crystal	symmetry	functional	calculated smallest direct gap [eV]
HgNa₄P₂	R-3m, no. 166	PBEsol+D3(BJ)	1.081